First-principles data

MgCdTe2 (P-4m2) | RPA@r²SCAN | energy of mixing ΔE<sub>mix</sub> (reference states: CdTe and MgTe, both in space group F-43m): 4.628 meV/atom